Computed values

[RPBE on rescaled r²SCAN geometries] RuAl (ruthenium aluminide) (No. 221), freestanding 1.12-nm-thick (111)-oriented thin film, 13 atomic layers, Al-terminated on both sides, ordered F adlayer of 6.5 atoms/nm² on the top surface (remark: not checked against measurements): [E(slab + n F) − E(slab) − (n/2) E(F₂)]/n without ZPE = -3.83 eV
[r²SCAN on rescaled PBEsol geometries] Pt (platinum) (No. 225), freestanding 1.13-nm-thick (111)-oriented thin film, thickness: 5 atomic layers, adsorbate: F (ordered, top side only), coverage: 7.5 atoms/nm² (remark: not checked against measurements): [E(slab + n F) − E(slab) − (n/2) E(F₂)]/n without ZPE = -2.00 eV
[r²SCAN] Ru (P63/mmc), free-standing 2.99 nm thick (0001) film, 14 atomic layers, with 7.9 F atoms/nm² adsorbed in an ordered layer on the top face (remark: not checked against measurements): [E(slab + n F) − E(slab) − (n/2) E(F₂)]/n without ZPE = -3.17 eV